Computed values

ZrMo<sub>2</sub> Laves phase
functional: PBEsol
remark: not checked against measurements
ρ₀λ product (constant mean free path approximation): 11.4 ×10⁻¹⁶ Ω m²

pentatitanium trisilicide (No. 193)
functional: r²SCAN
remark: not checked against measurements
a-axis ρ₀λ figure of merit in the constant-mean-free-path approximation: 27.0 ×10⁻¹⁶ Ω m²
ρ₀λ product along c (constant mean free path approximation): 16.3 ×10⁻¹⁶ Ω m²
ρλ averaged over directions at constant λ: 22.1 ×10⁻¹⁶ Ω m²

CsHg<sub>2</sub> (No. 74), structure optimized with r2SCAN, axes chosen so that c > b > a
functional: HSE06
a-axis ρ₀λ figure of merit in the constant-mean-free-path approximation: 24.4 ×10⁻¹⁶ Ω m²
(ρ₀λ)_b, constant mean free path: 30.9 ×10⁻¹⁶ Ω m²
ρ₀λ product along c (constant mean free path approximation): 36.3 ×10⁻¹⁶ Ω m²
constant-mean-free-path ρλ (harmonic mean over the three principal axes): 29.7 ×10⁻¹⁶ Ω m²

SrHgPb (P63mc), r2SCAN structure
functional: LAK
a-axis ρ₀λ figure of merit in the constant-mean-free-path approximation: 98.6 ×10⁻¹⁶ Ω m²
ρ₀λ product along c (constant mean free path approximation): 132 ×10⁻¹⁶ Ω m²
constant-mean-free-path ρλ (harmonic mean over the three principal axes): 108 ×10⁻¹⁶ Ω m²

ε-Cu<sub>3</sub>Sn (No. 59), at the r2SCAN equilibrium geometry, lattice constants ordered a < c < b
functional: PBEsol
a-axis ρ₀λ figure of merit in the constant-mean-free-path approximation: 9.45 ×10⁻¹⁶ Ω m²
(ρ₀λ)_b, constant mean free path: 9.49 ×10⁻¹⁶ Ω m²
ρ₀λ product along c (constant mean free path approximation): 10.3 ×10⁻¹⁶ Ω m²
constant-mean-free-path ρλ (harmonic mean over the three principal axes): 9.72 ×10⁻¹⁶ Ω m²

bcc tantalum
functional: r²SCAN
remark: not checked against measurements
ρ₀λ product (constant mean free path approximation): 4.33 ×10⁻¹⁶ Ω m²

CaPd<sub>2</sub>P<sub>2</sub> (No. 139), DFT-r2SCAN optimised crystal structure
functional: PBEsol
a-axis ρ₀λ figure of merit in the constant-mean-free-path approximation: 16.2 ×10⁻¹⁶ Ω m²
ρ₀λ product along c (constant mean free path approximation): 9.54 ×10⁻¹⁶ Ω m²
constant-mean-free-path ρλ (harmonic mean over the three principal axes): 13.1 ×10⁻¹⁶ Ω m²

Li<sub>4</sub>La<sub>3</sub>Ge<sub>4</sub> (No. 71), structure optimized with r2SCAN, axes chosen so that c > b > a
functional: HSE06
a-axis ρ₀λ figure of merit in the constant-mean-free-path approximation: 23.4 ×10⁻¹⁶ Ω m²
(ρ₀λ)_b, constant mean free path: 57.5 ×10⁻¹⁶ Ω m²
ρ₀λ product along c (constant mean free path approximation): 40.8 ×10⁻¹⁶ Ω m²
constant-mean-free-path ρλ (harmonic mean over the three principal axes): 35.5 ×10⁻¹⁶ Ω m²